Computed values

Task: estimate the DFT-r2SCAN result for V2O5 (space group Pna21, orthorhombic).
Answer: low-frequency dielectric constant 31.3
In the lab, V2O5 (Pmmn) shows a static permittivity of 13.84.

Task: estimate the DFT-r2SCAN result for WReRuAl (space group F-43m).
Answer: calculated density 14.32 g/cm^3, signed distance to the hull of all other phases (positive above) 60 meV atom⁻¹, cohesive energy Ec 6.68 eV/atom and DOS at the Fermi level 0.17 per eV per atom